Computed values

orthorhombic O8Sn3Ti (C222, no. 21) was studied in DFT-r2SCAN, where its bulk elastic modulus equals 175 GPa.

rhombohedral MgSn2 (R-3m, no. 166) was studied in DFT-r2SCAN, where its bulk elastic modulus equals 41 GPa.

Within DFT-PBEsol, hexagonal B2Nb4OSn (P-6m2, no. 187) is found to have a bulk elastic modulus of 189 GPa.

trigonal RaSe3Sr2 (P-3m1, no. 164) was studied in vdW-DF2, where its bulk elastic modulus equals 37 GPa.

rhombohedral BiNa2O6Ta (R3, no. 146) was studied in DFT-PBEsol, where its bulk elastic modulus equals 129 GPa.

monoclinic BrGaI (C2/m, no. 12) was studied in r2SCAN+D3(BJ), where its bulk elastic modulus equals 10 GPa.

Within PET-OMat-S (machine-learned potential), orthorhombic AlCaSi (Cmcm, no. 63) is found to have a bulk elastic modulus of 61 GPa.

Within GFN1-xTB (tight binding), tetragonal B5N4Sb (I-4, no. 82) is found to have a bulk elastic modulus of 240 GPa.

orthorhombic LaPt2Y (Amm2, no. 38) was studied in DFT-PBEsol, where its bulk elastic modulus equals 103 GPa.

tetragonal AlCu2Mo (P4/mmm, no. 123) was studied in DFT-PBEsol, where its bulk elastic modulus equals 180 GPa.

Within PET-OMat-S (machine-learned potential), monoclinic AsB5P2Sb2 (C2, no. 5) is found to have a bulk elastic modulus of 122 GPa.

trigonal BeHg5Se4Te2 (P3m1, no. 156) was studied in DFT-PBEsol, where its bulk elastic modulus equals 49 GPa.